Simulation summary

B on Si's site with added H near the interface of pseudomorphic Si0.75Ge0.25 on Si(001), Si side of interface 1, d = 3.4 Å / HSE (remark: one site in one model; shallow levels aren't counted) / stable charge state q for E_F anywhere in the Si0.75Ge0.25 band gap 0.00 e
Si dangling bond (backed by three O) with Sb in place of the Si near the interface of SiO2 on Si0.75Ge0.25(110) strained to Si, in the amorphous SiO2, 4.3 Å away from interface 2 / HISS (remark: one site in one model; shallow levels aren't counted) / stable charge state q for E_F anywhere in the Si0.75Ge0.25 band gap 0.00 e